- ZrSiO4 [I41/amd], Mo on Zr's site: HSE06 highest stable charge q 2 e
- gas-phase oxidative addition Mo(EtCp)2 + NH3 → MoH(EtCp)2(NH2): ωB97X-D3(BJ) activation entropy at 298 K and 1 bar relative to the separated reactants on the singlet surface -179.0 J/(mol K), ZPVE term in the enthalpy barrier for the singlet channel with respect to infinitely separated reactants 2.5 kJ/mol